Calculations on orthorhombic Ge₂HfSi₂Ti (space group F222) with MACE-MPA-0 (machine-learned potential) yield a V/N of 15.9 Å3/atom.
With r2SCAN+D3(BJ), we obtain for a sheet of InGa5Se6 (space group Cm) (2 layers) a cleavage energy of 0.26 J/m2.
Calculations on the (001) surface of SiSn (space group Pmma) (18.1 Å film, hydrogen-capped) with PBE (remark: doubtful: it includes the strain energy of another functional's geometry) yield a surface energy referenced to the bulk and molecular H₂ of 0.708 J/m2.
Calculations on the (100) surface plane of t-hafnium oxide (9.0 Å thick film) with revPBE yield an EA of 1.52 eV. In the lab, HfO2 (phase not stated) shows an electron affinity of 2.5 eV.